HSE06 ΔSCF on r²SCAN+rVV10 geometries run on pristine anatase TiO₂(101), F atom (bonded to 2 Ti of the surface) of reacted NF3 (split into NO (with O from the slab, with no bond to the surface) and 3 × F (on Ti)), adsorption density 0.86 nm⁻² (remark: its lab check passed, but had no case like this; other products may be lower) finished: F 1s BE (vs. E_vac of the adsorbate-free surface, one-point calibration to experiment) = 690.57 eV
PBEsol ΔSCF on r²SCAN+rVV10 geometries run on pristine GaN (10-10) facet, F atom (bonded to Ga of the surface) of the adsorbed product of the step WF6 → WF5* + F*, adsorption density 1.01 nm⁻² (remark: its lab check passed, but had no case like this; the product may have lower forms) finished: F 1s BE (vs. E_vac of the adsorbate-free surface, one-point calibration to experiment) = 688.85 eV
PBEsol ΔSCF on r²SCAN+rVV10 geometries run on amorphous HfO₂ with a surface OH density of 6.7 nm⁻², F atom (bonded to Ta, and to Hf of the surface; F-Ta 2.05 Å, F-surface Hf 2.15 Å) of intact adsorbed TaF5, adsorption density 0.84 nm⁻² (remark: its lab check passed, but had no case like this; one small patch, and a learned potential made the glass) finished: F 1s BE (vs. E_vac of the adsorbate-free surface, one-point calibration to experiment) = 690.33 eV
PBEsol ΔSCF on r²SCAN+rVV10 geometries run on Si₀.₅Ge₀.₅(100) with Si–OH and Ge–H on every dimer, alternating sides along the dimer row, F atom (bonded to Si of the surface) of reacted NF3 (split into F2N (on Ge) and F (on Si)), adsorption density 0.82 nm⁻² (remark: one random arrangement of the alloy; other products may be lower) finished: F 1s BE (vs. E_vac of the adsorbate-free surface, one-point calibration to experiment) = 689.99 eV
r²SCAN ΔSCF on HSE06 geometries run on a-SiO₂ on a-InGaZnO₄ (model 2), added F atom (bonded to 2 In at 2.10 to 2.24 Å with an angle of 111°; 0.9 Å into the amorphous InGaZnO4 from the interface) at an O vacancy with added 2 F (charge 0; at the interface) in a stack (remark: atoms' shifts narrowly missed their lab check; one small model of the interface) finished: F 1s peak position (binding energy, amorphous InGaZnO₄ VBM at zero, calibrated to one experimental peak) = 682.74 eV
HSE06 ΔSCF on r²SCAN+rVV10 geometries run on wurtzite ZnO(10-10) fluorinated to 11.9 F/nm², F atom (bonded to 2 Zn of the surface) of reacted XeF2 (split into FXe (on O) and F (on Zn)), adsorption density 0.75 nm⁻² (remark: its lab check passed, but had no case like this; the surface is metastable, as it has a lower form; other products may be lower) finished: F 1s BE (vs. E_vac of the adsorbate-free surface, one-point calibration to experiment) = 690.78 eV
PBEsol ΔSCF on r²SCAN+rVV10 geometries run on AlN(0001), with NH2 on three in four of the top Al atoms and NH3 on the rest, F atom (in ClF, which has no bond to the surface; bonded to Cl) of reacted ClF3 (split into ClF2 (with no bond to the surface) and F (on H)), coverage 1.00 per nm² (remark: its lab check passed, but had no case like this; the slab has an unscreened polarization field; the slab's own field lowers the top's lines by roughly 0.55 eV against the substrate's; other products may be lower; less sure, as electrons probably drifted into a level that the hole pulls down) finished: F 1s BE (vs. E_vac of the adsorbate-free surface, one-point calibration to experiment) = 688.14 eV
HSE06 ΔSCF on r²SCAN+rVV10 geometries run on OH/H-terminated Si(100)-(2×1) (one of each per dimer, all OH on the same side of the dimer row), F atom (bonded to Ta; F-Ta 1.85 Å) of intact adsorbed TaF5, adsorption density 0.85 nm⁻² (remark: its lab check passed, but had no case like this; the surface is metastable, as it has a lower form; less sure, as electrons probably drifted into a level that the hole pulls down) finished: F 1s BE (vs. E_vac of the adsorbate-free surface, one-point calibration to experiment) = 690.87 eV
r²SCAN ΔSCF on r²SCAN+rVV10 geometries run on bare Al(111), F atom (bonded to W; F-W 1.84 Å; one of 2 alike) of intact adsorbed WF6, coverage 0.91 per nm² (remark: its lab check passed, but had no case like this; partly dissociated, with a bond stretched by over 18%; at best metastable, as a reacted form is lower) finished: F 1s BE (vs. EF, one-point calibration to experiment) = 684.36 eV
r²SCAN ΔSCF on r²SCAN+rVV10 geometries run on amorphous SiO2 with 4.1 F per nm², F atom (bonded to Hf; one of 4 alike) of intact adsorbed HfF4, coverage 0.69 per nm² (remark: its lab check passed, but had no case like this; one small patch, and a learned potential made the glass; the surface is metastable, as it has a lower form) finished: F 1s BE (vs. E_vac of the adsorbate-free surface, one-point calibration to experiment) = 690.99 eV
HSE06 ΔSCF on r²SCAN+rVV10 geometries run on bare monoclinic ZrO2(-111), F atom (bonded to Cl) of intact adsorbed ClF3, coverage 0.75 per nm² (remark: its lab check passed, but had no case like this; at best metastable, as a reacted form is lower; less sure, as electrons probably drifted into a level that the hole pulls down) finished: F 1s BE (vs. E_vac of the adsorbate-free surface, one-point calibration to experiment) = 689.23 eV